{"compound": "Al7GaTe2Se2S4", "system": "sheet", "method": "DFT-PBE", "enthalpy of formation [eV/atom]": -0.68}
{"compound": "SnSiGe2", "space_group": "R3m, rhombohedral", "method": "DFT-PBE", "theoretical density [g/cc]": 4.701, "mean distance to the closest neighbouring atom [angstrom]": 2.489, "lattice constant a [angstrom]": 4.172, "c-axis lattice parameter [angstrom]": 20.53, "Si–neighbour distance averaged over the 4 closest atoms [angstrom]": 2.492, "Ge–neighbour distance averaged over the 4 closest atoms [angstrom]": 2.561}
{"compound": "Cs4H4SeS3O16", "space_group": "P1, triclinic", "method": "DFT-PBE", "alloy formation enthalpy from the P21/c parent compounds CsHSO4 and CsHSeO4 [meV atom⁻¹]": 0.628}
{"compound": "3C-silicon carbide (1 1 0)", "system": "4.6 Å film, hydrogen-capped", "method": "DFT (LDA)", "electron affinity [eV]": 2.84}
{"compound": "zinc-blende GaSb", "space_group": "F-43m", "system": "Zn substituting for Ga, 1 in 16", "method": "DFT-PBEsol", "remark": "doubtful: it includes the strain energy of another functional's geometry", "substitutional energy [eV]": 0.52}
{"compound": "CuInTe2", "space_group": "C2/m", "system": "(010) surface, 8.3 Å film", "method": "DFT-PBE", "work function Φ [eV]": 4.75}
{"compound": "Sn3GeS2Se6", "system": "sheet", "method": "DFT-PBE", "remark": "doubtful: it includes the strain energy of another functional's geometry", "enthalpy of formation [eV/atom]": -0.28}
{"compound": "Mn3Ge", "space_group": "P63/mmc, hexagonal", "method": "MACE-MPA-0 (machine-learned potential)", "enthalpy of formation [eV/atom]": -0.11}